Computed values

1. chalcopyrite copper indium telluride: BEEF-vdW (remark: without LO-TO splitting) ω_max(Γ) 156 1/cm
2. CsSiH2 [C2]: optB88-vdW heat of formation -0.2 eV/atom
3. Sn2Si2CGe3 [Cm]: PET-OMAD-S (machine-learned potential) bulk modulus B 75 GPa
4. ZrPt2S2Te4 [P3m1], at 1 GPa: DFT-HSE06 mean density of states in a window of roughly ±0.2 eV centred on EF 0.237 states/eV per atom
5. SrMg2Ti2O7 [Imm2]: DFT-r2SCAN softest optical mode frequency at q = 0 (negative if unstable) -130.5 1/cm, relative permittivity εr (electronic contribution, averaged over directions) 4.571, zero-frequency electronic refractive index (directional average) 2.138
6. NaInSiO4 [I-4]: TASK effective mass of electrons 0.59 m₀
7. NbAsP [C2/m], +3.6% shear strain between [001] and [010]: DFT-PBEsol (remark: without LO-TO splitting) ω_max(Γ) 376 1/cm
8. LuYO3 [P21/m], on the lattice of LaYO3: B3LYP calculated band-gap energy 4.7 eV
9. Be2SnSiAs4 [I-4], -1.6% biaxial strain in the (110) plane: DFT-r2SCAN cell volume per atom 20 Å3/atom
10. Hf3VCN3 [I4mm]: DFT-HSE06 (remark: not the ground state) calculated band-gap energy 0.0 eV
11. RbCs2P [Fm-3m]: MACE-MPA-0 (machine-learned potential) heat of formation 0.0 eV/atom
12. Al4NP2As [Pmm2]: DFT-PBEsol (remark: doubtful) static relative permittivity 13
13. Cs3RbAg2Bi2 [Pm]: DFT-PBEsol Voigt–Reuss–Hill shear modulus 5.54 GPa, VRH Young's modulus 14.70 GPa, Poisson's ratio from the Hill-averaged bulk and shear moduli 0.327, longitudinal sound velocity vl (polycrystalline) 1.953 km s⁻¹, speed of sound (shear waves, polycrystal) 0.991 km s⁻¹
14. CsRbInBr5 [Pmmm]: PBEsol+D3(BJ) cell volume per atom 36 Å3/atom
15. Sc2Ir3Ga [R-3m]: DFT-HSE06 calculated band-gap energy 0.0 eV
16. Ag2SiS3 [Cc]: PBEsol+D3+SOC calculated Eg^dir 1.230 eV